Simulation summary

The (001) facet of orthorhombic Rh$_{5}$AgIn$_{6}$ (#47) was studied in r2SCAN+rVV10, where its γ$_{surf}$ equals 1.05 J m-2.